Calculated properties

Crystal; Symmetry; Case; Method; Remark; Result
polar orthorhombic (Pca21) Hf0.25Zr0.75O2 with Ga on 12.5% of the cation sites and compensating vacancies on 3.12% of the O sites; -; stress-free, one quasi-random Zr21Hf7Ga4O62 cell; r2SCAN+rVV10; the polar phase is strongly distorted; "average clamped static dielectric constant 27.9; κ along the long axis a (static, fixed strain) 20.4; static dielectric constant along b at fixed strain 27.8; εcc(0) at fixed strain, c being the polar axis 35.4"
alpha-cristobalite SiO2 (101) surface carrying 4.9 × 10¹⁴ single silanols/cm²; -; band of the O-H stretch of weakly hydrogen-bonded OH bonded to Si (2 modes per cell) at the reacting site after the step O-SiMe3* + HfCl4 → O-HfCl3* + SiMe3Cl (earlier: SiMe3(NMe2) binds at O-H and loses NMe2 as HNMe2), 1.6 nm² cell; rev-vdW-DF2; "not checked against measurements; the product may have lower forms"; infrared intensity I⊥ (per cell, field perpendicular to the surface plane) 77 km/mol
a-In–Ga–Zn–O with cation ratio In:Ga:Zn = 2:1:3; -; "Ga atom (bonded to 4 O; 3.08 Å from the defect) at an O vacancy holding one H (charge -1; as H on metal; the missing O was bonded to 2 In and 1 Ga; nearest metals Ga at 2.0 Å, In at 2.4 Å, In at 2.4 Å, Zn at 3.1 Å and Ga at 3.1 Å)"; HSE06 on r2SCAN geometries; "such values missed their lab check; a learned potential made the glass; it may ionize in a larger cell; metals trap two of the electrons, and in HSE06 such forms are almost never as stable as charge +1; includes a lasting rearrangement of the glass"; quadrupole interaction constant C_Q of the ⁷¹Ga nucleus 15.6 MHz
alpha-Ge; -; In_Ge-Ga_Ge complex, net spin 1 μB at charge -1 and 0 μB at charge -2; DD-r2SCAN + one-dimensional multiphonon theory with HSE06 coupling; "the pair isn't bound at some charges; from an extrapolated curve; other routes probably dominate; such values missed their lab check badly, and real capture can be far faster"; direct MPE hole capture cross section at 300 K (initial charge -2) 4.3e-15 cm²
baddeleyite (ZrO2); -; N_O-Al_Zr complex, charge +3, spin 1/2, on the O site with 3 Zr at a mean 2.09 Å, about C1 symmetry, nucleus: Zr with 6 O at 2.01 to 2.28 Å and 1 N at 2.86 Å, 2.86 Å from the atom with the most spin; r2SCAN on HSE06 geometries; "the isotropic part lacks core polarization; in a test radical the isotropic part was over 25% off the all-electron value"; ⁹¹Zr anisotropic hyperfine coupling constant b (A∥ = a + 2b) -1.97 MHz
gaseous AsCl2(NEtMe); -; name: dichloro(ethylmethylamino)arsine; binary-encounter-Bethe (BEB) theory on G0W0 levels//ωB97X-D3(BJ); not checked against measurements; "total electron impact ionisation cross-section at 10 eV 0.0793 Å²; total electron impact ionisation cross-section at 12 eV 0.763 Å²; total electron impact ionisation cross-section at 15 eV 3.23 Å²; total electron impact ionisation cross-section at 20 eV 8.28 Å²; total electron impact ionisation cross-section at 30 eV 15.4 Å²; total electron impact ionisation cross-section at 50 eV 20.9 Å²"
gaseous HfMeCl; -; name: chloro(methyl)hafnium; G0W0@ωB97X-D3(BJ)//ωB97X-D3(BJ); not checked against measurements; "electron binding energy of occupied level 1, numbered downward from the highest with degenerate levels taken together 7.1 eV; electron binding energy of occupied level 2, numbered downward from the highest with degenerate levels taken together 10.3 eV; electron binding energy of occupied level 3, numbered downward from the highest with degenerate levels taken together 12.0 eV; electron binding energy of occupied level 4, numbered downward from the highest with degenerate levels taken together 12.9 eV; electron binding energy of occupied level 5, numbered downward from the highest with degenerate levels taken together 14.3 eV; electron binding energy of occupied level 6, numbered downward from the highest with degenerate levels taken together 22.0 eV"
ordered AlSb0.75As0.25; P-43m; In_Al center, an ordered alloy; r2SCAN+rVV10 with HSE06 band edges; -; only stable charge state 0.00 e
wurtzite ZnO; P63mc; B on O's site; r2SCAN with HSE06 band edges; an unsure finite-size correction; "zero-phonon energy for electron capture at a centre of charge +5 1.61 eV; Franck–Condon relaxation energy on electron trapping by the +5 charge state 0.71 eV; classical barrier height Eb for radiationless electron capture at defect charge +5 0.29 eV"
a-In–Ga–Zn–O with cation ratio In:Ga:Zn = 2:1:2; -; defect-free; HSE06 on r2SCAN geometries; "such values missed their lab check; a learned potential made the glass"; "maximum mean magnitude of the ⁶⁷Zn nuclear quadrupole coupling constant C_Q over 7 quenched samples 24.6 MHz; 1σ scatter of the mean quadrupole coupling constant magnitude C_Q of ⁶⁷Zn over 7 quenched samples 1.9 MHz; gallium-71 mean absolute C_Q (average of 7 quenched samples) 17.1 MHz; mean size of the quadrupole coupling C_Q of ⁷¹Ga, lowest of 7 quenched samples 16.1 MHz; average magnitude of the ⁷¹Ga quadrupole coupling constant C_Q, maximum of 7 quenched samples 19.1 MHz; sample-to-sample 1σ of the mean ⁷¹Ga quadrupolar coupling strength C_Q, 7 quenched samples 1.0 MHz"
amorphous In-Ga oxide (In:Ga = 2:1); -; "Ga atom (bonded to 4 O; 3.93 Å from the defect) at interstitial H (charge +1; as a hydroxyl; nearest metals In at 2.3 Å, In at 2.5 Å, In at 2.8 Å, In at 2.8 Å and In at 2.8 Å)"; HSE06 on r2SCAN geometries; "such values missed their lab check; a learned potential made the glass"; quadrupole interaction constant C_Q of the ⁷¹Ga nucleus 14.4 MHz
interstitial chlorine in amorphous indium gallium zinc oxide (In:Ga:Zn = 10:1:1); -; mean over sites; HISS; "a learned potential made the glass; not checked against measurements; a lower hop is often missed; one hop doesn't show how mobile it is"; minimum Cl jump barrier, charge state -1 1.94 eV
clean Mo(110) surface; -; "surface Mo atom (bonded to H and 10 Mo, and to C of the adsorbate; level with the adsorbate-free surface's top heavy atom) beside reacted Hf(MeCp)2Me(OMe) (rearranged), coverage 0.65 per nm²"; r2SCAN on r2SCAN+rVV10 geometries; other products may be lower; "Bader charge on Mo in the ground state 0.15 e; final-state Bader charge of Mo, including the core-hole charge -0.30 e"
amorphous InGaO_x (In/Ga = 1/1); -; Ga atom (bonded to 5 O at 1.84 to 2.00 Å), defect-free, quenched sample 5; HSE06 on r2SCAN geometries; "such values missed their lab check; a learned potential made the glass"; quadrupole interaction constant C_Q of the ⁷¹Ga nucleus 8.1 MHz
Co(OAc)3(g) dissociating to Co(OAc)2(g) and OAc(g); -; -; r2SCAN-D4//ωB97X-D3(BJ); not checked against measurements; bond dissociation energy D_0 2.67 eV
amorphous InZnO_x (In/Zn = 2/1); -; O atom (neighbours In at 2.09 Å (which has 6 O), In at 2.12 Å (6 O), In at 2.12 Å (6 O)), defect-free, quenched sample 7, 1 eV broadening, energy scale calibrated to ZnO's measured peak; r2SCAN with a full core hole; "such values missed their lab check; a learned potential made the glass"; "O K-edge onset energy (σ = 0.25 Mb) 531.39 eV; absorption-weighted mean photon energy ⟨E⟩ at the O K edge from 528 to 548 eV 538.12 eV; E_peak (O K-edge XAS, peak 1 of 2) 533.1 eV; O K-edge NEXAFS peak energy (2nd peak out of 2) 538.6 eV"
abstraction reaction CH3 + Sb(N(CH3)2)3 → Sb(CH3NCH2)(N(CH3)2)2 + CH4 (gas phase); -; -; PBE0-D3(BJ)//ωB97X-D3(BJ); the same calculation in ωB97M-V missed its lab check on activation energies; enthalpic barrier at 298 K from infinitely separated reactants along the doublet reaction path 15.9 kJ/mol
a bilayer of GaSe-type GaInS2 (S-Ga-In-S from the bottom) sliding from AbbA BccB to AbbA CaaC stacking; -; sites lettered from the bottom, anions in capitals; r2SCAN+rVV10; -; lattice constant (fixed at the monolayer value) 3.709 Å
the reaction Al(CH3)2Cl* → Al(CH3)2* + Cl* on Al/Sc-terminated Al3Sc(111) precovered with 7.7 Br per nm²; -; 1.16 nm² cell; rev-vdW-DF2; "this method missed its lab check on clean surfaces' barriers; the saddle has no imaginary mode on a rigid slab; any barrier to entering the layer is left out; the saddle is mainly another motion than the bond's breaking"; saddle-point energy with respect to the gaseous reactant 0.52 eV
diffusion of carbon along the Σ3 (112)[1-10] symmetrical tilt grain boundary in face-centered cubic copper; -; -; DFT (PBEsol); the same calculation in r2SCAN missed its lab check; "energy penalty for substitutional occupancy by C relative to its most stable state there 0.99 eV; energy difference between interstitial C and the most stable state of C there 0.00 eV"
bare (110) face of NiAl; -; F atom (bonded to 2 Al of the surface) of reacted hexafluorobutadiene (split into 2 × F (on Al) and C4F4 (on Al and Ni)), coverage 1.08 per nm²; RPBE ΔSCF on r2SCAN+rVV10 geometries; "not checked against measurements; other products may be lower"; ΔEB(F 1s) + Φ(adsorbate-free surface), relative to gaseous C4F6 F bonded to C at 1.35 Å -4.04 eV
a-InGaZnO4 (low density, 4.75 g/cc); -; "In atom (neighbours O at 2.17, 2.18, 2.20 and 2.30 Å; nearest metal Zn at 3.07 Å; 5.39 Å from the defect) with the most spin in its sphere at an O vacancy (charge +1; the missing O was bonded to 1 In, 1 Ga and 2 Zn; nearest metals Ga at 2.0 Å, In at 2.1 Å, Zn at 2.7 Å, Zn at 2.8 Å and In at 3.3 Å)"; HSE06 on r2SCAN geometries; "a learned potential made the glass; this form is never the stable one in HSE06"; "s-orbital spin population in the atom's PAW sphere 0.136 electrons; atomic p spin population (PAW sphere) 0.042 electrons; nd↑ − nd↓ in the atom's PAW sphere 0.009 electrons"
non-passivated (11-20) surface of 4H-SiC; -; "P atom (in PH2; bonded to 2 H, and to C of the surface) of reacted PH3 (split into PH2 (on C) and H (on Si)), coverage 0.93 per nm²"; r2SCAN on r2SCAN+rVV10 geometries; other products may be lower; "Bader charge on P in the ground state 1.44 e; final-state Bader charge of P, including the core-hole charge 0.22 e; ΔN_Bader of the adsorbate (core-hole state minus ground state, overestimates charge transfer) 1.03"
the aqueous cleavage of the Si-O bond of Si(OSiH3)F2-OSiH3 (a cluster model of SiO2) by acid hydrolysis with H3O⁺; -; 4 further explicit waters, etchant at 1 mol/L, associative path; LC-ωPBE-D3(BJ)/SMD//B3LYP-D4; "this method missed its lab check; the change with temperature is unreliable; probably too high, as the hydronium must stay beside the bond"; "log10 of the pseudo-first-order Eyring rate constant per bond in s⁻¹ at 80 °C and 1 mol/L etchant 1.4; log10 of the pseudo-first-order Eyring rate constant per bond in s⁻¹ at 160 °C and 1 mol/L etchant 1.6"
Ta occupying a Si site at the coincidence-site-lattice Σ5 (310)[001] symmetric tilt boundary in fluorite CoSi2; -; one solute atom per 0.89 nm²; RPBE; "not checked against measurements; the fracture surfaces are metastable; the host has moments that may be an artifact"; Δ(2γ_int) per solute atom in the Rice-Wang model, solute at its most stable site on either fracture surface (negative = embrittling) -0.37 eV
SiO2 etching in water (cluster Si(OSiH3)(OH)2-OH, Si-O bond broken by 2 HF); -; 3 further explicit waters, etchant at 1 mol/L, its parts already together, associative path; B3LYP-D4/C-PCM; this method missed its lab check; rise in G at 25 °C evaluated between the same two points as the ωB97M-V barrier 62.1 kJ/mol
amorphous InZnO_x (In/Zn = 5/1); -; "O atom (bonded to 2 In and 1 Zn; 3.21 Å from the defect) at an O vacancy holding one H (charge +1; as H on metal; the missing O was bonded to 4 In; nearest metals In at 2.0 Å, In at 2.3 Å, In at 2.5 Å, In at 2.9 Å and Zn at 3.4 Å)"; DFT (r2SCAN); "such values missed their lab check; a learned potential made the glass"; "¹⁷O quadrupolar coupling constant C_Q 2.47 MHz; ηQ 0.86"
the aqueous cleavage of the Si-C bond of SiF3-CH2NH2 (a cluster model of a low-k film, as made or after a plasma) by acid hydrolysis with H3O⁺; -; 3 further explicit waters, etchant at 1 mol/L, associative path; ωB97M-V/SMD//B3LYP-D4; this method missed its lab check; "electronic energy of the pre-reaction complex with respect to the separated reactants -86.1 kJ/mol; electronic energy of the first transition state relative to the separated reactants (2 Si-O bonds form) -76.5 kJ/mol; electronic energy of the intermediate adduct with respect to the isolated reactants -119.8 kJ/mol; relative electronic energy of transition state 2 (Si-C scission and H transfer, separated reactants as zero) 11.7 kJ/mol; electronic energy of the product complex relative to the isolated reactants -213.3 kJ/mol"
zircon-type HfSiO4; -; Cd_Hf center, in the growth that favours it most, with chemical potentials relative to the elements of -1.59 eV for Cd and -9.37 eV for Hf; r2SCAN with HSE06 band edges + a polaron self-interaction correction; not checked against measurements; charge-state -1 formation energy (EF at the VB maximum) 5.84 eV
ZrO2:(La,V) in the polar Pca2₁ phase, on 3.12% and 3.12% of cation sites respectively; -; stress-free, one quasi-random Zr30LaVO64 cell, single domain, axis 1 the long one and 3 along the polarization as counted from fluorite; DFT (LDA); not checked against measurements; "piezoelectric charge coefficient (d33) -4.1 pm/V; piezoelectric charge coefficient (d31) -3.6 pm/V; piezoelectric charge coefficient (d32) -3.0 pm/V; piezoelectric charge coefficient (d15) -3.2 pm/V; piezoelectric charge coefficient (d24) 10.6 pm/V; effective d33,f of a film clamped by its substrate, along c -6.26 pm/V"
excess carbon atom in a-Ti47N33O20; -; in one cell, at the highest saddle of the easiest endless path, with nearby atoms N 1.83, Ti 1.95, Ti 1.96, Ti 2.11, Ti 2.13 Å away; DFT (r2SCAN); a learned potential made the glass; "Bader charge on C -1.21 e; rough estimate of the partial volume of carbon 10.9 Å3; largest shift in a host atom's position (one oxygen atom) 1.38 Å"
amorphous InGaO_x (In/Ga = 1/5); -; "Ga atom (bonded to 5 O; to 4 O without the defect; 2.35 Å from the defect) at an O vacancy (charge +2; the missing O was bonded to 3 Ga; nearest metals Ga at 1.6 Å, Ga at 2.4 Å, Ga at 3.1 Å, In at 3.3 Å and Ga at 3.6 Å)"; HSE06 on r2SCAN geometries; "such values missed their lab check; a learned potential made the glass; includes a lasting rearrangement of the glass"; quadrupole interaction constant C_Q of the ⁷¹Ga nucleus -21.4 MHz